{"compound": "PdAu4In", "space_group": "C2/m", "system": "neutral Au vacancy (next to 7 Au, 3 In and 2 Pd), 36-atom cell, from the pure elements", "method": "PBEsol", "formation energy [eV]": 0.60}
{"compound": "V3PdCu", "space_group": "I4mm", "system": "neutral Cu-on-Pd antisite, 25-atom cell, from the pure elements", "method": "PBEsol", "formation energy [eV]": 0.69}
{"compound": "monoclinic LaPt3B", "space_group": "Pm", "system": "B(Pt)^× (12-fold site), relative to the pure elements, supercell of 30 atoms", "method": "PBEsol", "formation energy [eV]": 3.26}
{"compound": "tetragonal PdAu6Cu", "space_group": "P4/mmm", "system": "V(Au)^× (next to 8 Au and 4 Pd), relative to the pure elements, supercell of 32 atoms", "method": "PBEsol", "formation energy [eV]": 1.09}
{"compound": "tetragonal Rb2CdSnTe4", "space_group": "I-42m", "system": "V(Cd)^×, relative to the pure elements, supercell of 32 atoms", "method": "PBEsol", "formation energy [eV]": 2.65}
{"compound": "trigonal TiMo3S4Se4", "space_group": "P3m1", "system": "V(S)^× (site 1 of 4), relative to the pure elements, supercell of 36 atoms", "method": "r2SCAN", "remark": "doubtful: it includes the strain energy of another functional's geometry", "formation energy [eV]": 3.28}
{"compound": "monoclinic In2GaP2As", "space_group": "Cm", "system": "V(In)^× (site 1 of 4), relative to the pure elements, supercell of 36 atoms", "method": "r2SCAN", "formation energy [eV]": 4.57}
{"compound": "tetragonal SrAg2Si2", "space_group": "I4/mmm", "system": "V(Si)^×, relative to the pure elements, supercell of 25 atoms", "method": "PBEsol", "formation energy [eV]": 1.65}
{"compound": "orthorhombic Sc3Ir2Cu", "space_group": "Cmmm", "system": "V(Sc)^× (14-fold site), relative to the pure elements, supercell of 24 atoms", "method": "PET-MAD-S 1.6 (machine-learned potential)", "formation energy [eV]": 3.73}
{"compound": "In3Ga4AlN8", "space_group": "R3m", "system": "neutral In interstitial, 48-atom cell, from the pure elements", "method": "HSE06", "remark": "doubtful: it includes the strain energy of another functional's geometry", "formation energy [eV]": 5.57}
{"compound": "cubic Ca6Ag16N", "space_group": "Im-3m", "system": "Ag(i)^×, relative to the pure elements, supercell of 46 atoms", "method": "r2SCAN", "formation energy [eV]": 1.97}
{"compound": "monoclinic InGa5AsSb5", "space_group": "P2", "system": "As(Sb)^× (site 2 of 3), relative to the pure elements, supercell of 24 atoms", "method": "MACE-MPA-0 (machine-learned potential)", "formation energy [eV]": -0.15}
{"compound": "hexagonal TeO3", "space_group": "P6_322", "system": "H(i)^×, supercell of 48 atoms, under oxygen-rich conditions", "method": "revTPSS", "remark": "doubtful: it includes the strain energy of another functional's geometry", "formation energy [eV]": -0.83}
{"compound": "tetragonal Sr2Pt4Zn3In", "space_group": "P-4m2", "system": "In(Sr)^×, relative to the pure elements, supercell of 30 atoms", "method": "PBEsol", "formation energy [eV]": 2.11}
{"compound": "hexagonal Sc3RhPd2Ga3", "space_group": "P-62m", "system": "V(Pd)^×, relative to the pure elements, supercell of 27 atoms", "method": "r2SCAN", "formation energy [eV]": 2.22}
{"compound": "monoclinic In3Ga2AlAs6", "space_group": "Pm", "system": "As(Ga)^× (site 1 of 2), relative to the pure elements, supercell of 24 atoms", "method": "rev-vdW-DF2", "remark": "doubtful: it includes the strain energy of another functional's geometry", "formation energy [eV]": 1.74}
{"compound": "orthorhombic Ni2InSn", "space_group": "Pmm2", "system": "V(Sn)^× (site 1 of 3), relative to the pure elements, supercell of 24 atoms", "method": "BEEF-vdW", "remark": "doubtful: it includes the strain energy of another functional's geometry", "formation energy [eV]": 2.08}
{"compound": "monoclinic Hf6N5", "space_group": "C2/m", "system": "Hf(i)^×, supercell of 33 atoms, under nitrogen-rich conditions", "method": "PET-OMat-S (machine-learned potential)", "formation energy [eV]": 13.79}
{"compound": "Si4GeSn3", "space_group": "Cmm2", "system": "neutral Si vacancy (next to 1 Ge, 2 Si and 1 Sn), 32-atom cell, from the pure elements", "method": "r2SCAN", "formation energy [eV]": 1.45}
{"compound": "monoclinic Au8In", "space_group": "C2/m", "system": "V(Au)^× (site 2 of 3), supercell of 27 atoms, under indium-rich conditions", "method": "GAM", "remark": "doubtful: it includes the strain energy of another functional's geometry", "formation energy [eV]": 0.17}
{"compound": "PdCu6", "space_group": "R-3m", "system": "neutral Pd-on-Cu antisite (site 3 of 3), 28-atom cell, Cu-rich", "method": "r2SCAN+rVV10", "formation energy [eV]": -0.26}
{"compound": "hexagonal V3Ag2SbS6", "space_group": "P-62m", "system": "v(V)^×, relative to the pure elements, supercell of 36 atoms", "method": "r2SCAN+D3(BJ)-ATM", "formation energy [eV]": 5.09}
{"compound": "monoclinic CuCrGeS4", "space_group": "C2/m", "system": "V(Ge)^×, relative to the pure elements, supercell of 28 atoms", "method": "PET-OMat-S (machine-learned potential)", "formation energy [eV]": 2.84}
{"compound": "monoclinic ordered Hg0.125Zn0.875S", "space_group": "Cm", "system": "V(S)^× (site 1 of 8), relative to the pure elements, supercell of 32 atoms", "method": "r2SCAN", "formation energy [eV]": 4.19}